Simulation summary

## gaseous In(OMe), name: methoxoindium
ωB97M-V without VV10//ωB97X-D3(BJ) results
dipole moment: 1.68 D

## an isolated pair of neutral B and Ti atoms, lowest electronic state found, positive if the Ti end is positive
scalar-relativistic r²SCAN results
electric dipole moment at an internuclear distance of 1.4 Å: 5.69 D
electric dipole moment at an internuclear distance of 1.5 Å: 5.62 D
electric dipole moment at an internuclear distance of 1.6 Å: 5.16 D

## gaseous WCl3(NMe2)3
PBE0-D3(BJ) results
dipole moment: 4.94 D
HOMO level: -6.78 eV
calculated HOMO/LUMO gap, ΔEH-L: 3.81 eV
vibrational zero-point energy: 660.0 kJ/mol
standard molar entropy S°_m(298 K): 605 J/(mol K)
harmonic ν̃ of the most intense IR band: 3016 cm^-1

## gaseous AlMe2(OSiMe3)
PBE0-D3(BJ) results
dipole moment: 0.51 D
HOMO level: -7.46 eV
calculated HOMO/LUMO gap, ΔEH-L: 6.97 eV
vibrational zero-point energy: 489.3 kJ/mol
standard molar entropy S°_m(298 K): 512 J/(mol K)
harmonic ν̃ of the most intense IR band: 1079 cm^-1

## gaseous La(iPr-fmd), name: (N,N'-diisopropylformamidinato)lanthanum
ωB97M-V without VV10//ωB97X-D3(BJ) results
remark: a ground state's spin is unsure
dipole moment: 2.42 D

## gaseous ZrCpCl3
PBE0-D3(BJ) results
dipole moment: 4.10 D
HOMO level: -7.99 eV
calculated HOMO/LUMO gap, ΔEH-L: 5.93 eV
vibrational zero-point energy: 232.5 kJ/mol
standard molar entropy S°_m(298 K): 414 J/(mol K)
harmonic ν̃ of the most intense IR band: 390 cm^-1

## H + Se system (two neutral atoms in free space), lowest electronic state found, positive if the Se end is positive
scalar-relativistic r²SCAN results
electric dipole moment at an internuclear distance of 0.25 Å: -0.31 D
electric dipole moment at an internuclear distance of 0.3 Å: -0.38 D
electric dipole moment at an internuclear distance of 0.35 Å: -0.46 D
electric dipole moment at an internuclear distance of 0.4 Å: -0.55 D
electric dipole moment at an internuclear distance of 0.45 Å: -0.66 D
electric dipole moment at an internuclear distance of 0.5 Å: -0.76 D

## gaseous Ta(CH3CH(CH3)O)Cl4
ωB97X-D3(BJ) results
dipole moment: 4.28 D